Task: estimate the HSE06 result for Au replacing Zn (Au_Zn) in zinc oxide (q = +1, with off-site relaxation of the gold atom).
Answer: distance from Au to O (the 2 nearest O among the neighbors of Au and of its starting site) 1.97 Å, stretching force constant between Au and O (the 2 nearest O among the neighbors of Au and of its starting site) 16.1 eV/Å², distance from Au to O (the 3rd to 4th nearest O among the neighbors of Au and of its starting site) 2.26 Å and stretching force constant between Au and O (the 3rd to 4th nearest O among the neighbors of Au and of its starting site) 2.1 eV/Å²